half-monolayer (2×1) phase of O in triply coordinated sites on Mo(110), C atom (in C12H10Co2O6; bonded to 3 C and Co) of reacted dicobalt hexacarbonyl tert-butylacetylene (rearranged), surface coverage 0.55 nm⁻² by r2SCAN+rVV10 (remark: other products may be lower) → shortest bond length C-C 1.43 Å, longest bond length C-C 1.51 Å, bond length C-Co 2.07 Å, height above the adsorbate-free surface's top heavy atom 2.9 Å